rev-vdW-DF2 run on SiH4* scission to SiH3* + H* over Ni-terminated δ-phase Ni2Si (100) (lattice axes b < a < c) carrying 5.7 preadsorbed CO per nm², supercell area of 1.05 nm² (remark: this method missed its lab check on clean surfaces' barriers; the layer rearranges into a higher form than its reference, and a lower one may exist; no saddle was found on the path) finished: energy of the proposed path's top above the separately adsorbed products = 0.02 eV, energy of the proposed path's top relative to the gas-phase reactant = -1.27 eV, energy of the proposed path's top less that on the clean surface, both relative to the gas = 0.33 eV
rev-vdW-DF2 run on O3* dissociation to O2* + O* on O/Rh(211) with an initial coverage of 7.5 O atoms/nm², supercell area of 1.07 nm² (remark: this method missed its lab check on clean surfaces' barriers; an adsorbed state may be short-lived; the layer rearranges into a higher form than its reference, and a lower one may exist; no saddle, as the path falls straight to the products; the top lies below the separated reactants or products) finished: energy of the proposed path's top above the separately adsorbed products = 1.85 eV
optB88-vdW//rev-vdW-DF2 run on the reaction SiH2I2* → SiH2I* + I* on Si-terminated CoSi2(111) precovered with 3.4 (EtCp) per nm², 1.49 nm² cell (remark: the same calculation in rev-vdW-DF2 missed its lab check on clean surfaces' barriers; the layer rearranges into a higher form than its reference, and a lower one may exist; the layer has a lower arrangement that the search missed; a lower path may have been missed; no saddle, and the path may rise further) finished: energy of the proposed path's top above the separately adsorbed products = 3.01 eV